DFT results

Calculations on V2Mo2C3 in C2/m with r²SCAN yield a shear modulus G of 166 GPa and a Young's modulus E of 409 GPa.
Calculations on BeSiO3 in C2/m, #12 with r²SCAN yield a computed bandgap energy of 6.61 eV.
With r²SCAN, we obtain for FeAlSi in P4/nmm, #129 a shear modulus G of 87 GPa and a Young's modulus E of 214 GPa.
With PBEsol, we obtain for CoPd3S4 in P42/m, #84 a largest local moment of 0.87 μ_B, a Js of 0.09 T, an abs(P(EF)) of 89 % and an E(lowest non-FM order) − E(FM) of 17 meV per magnetic atom.